At the r2SCAN+rVV10 level, orthorhombic InCaBaN (Cmcm, no. 63) shows an avg. Bader vol. (Ba) of 29.7 Å³, an avg. Bader vol. (Ca) of 15.0 Å³, an avg. Bader vol. (In) of 39.7 Å³ and an avg. Bader vol. (N) of 21.4 Å³.